At the r2SCAN level, Zr$_{2}$Mo (C2/m) shows a mean distance from the Zr site to its 14 nearest neighbours of 3.197 Å.